First-principles data

Compound & Space group & System & Method & Remark & Result \\
\hline
monoclinic Sc$_2$Ni$_2$Si(0 1 0) & C2/c & 5.0-Å-thick slab & AM05 & doubtful: it includes the strain energy of another functional's geometry & surface formation energy 2.02 J m-2 \\
Rb4ZrTiSb4 & I222 & - & PBEsol & - & formation energy per atom -0.43 eV per atom \\
monoclinic Ca$_3$Pt$_2$Ga$_4$ & C2/m & cobalt-for-platinum substitution, sublattice concentration 1/6 & r2SCAN & - & unit-cell edge length a 10.87 Å; lattice constant b 4.252 Å; unit cell dimension c 8.774 Å; average distance from the impurity site to the 4 nearest atoms 2.355 Å; relative variation of the volume per atom -0.541 % \\
CdSnGe2O6 & C2/c & (010) surface, 10.0 Å film & LDA & - & EA 4.32 eV \\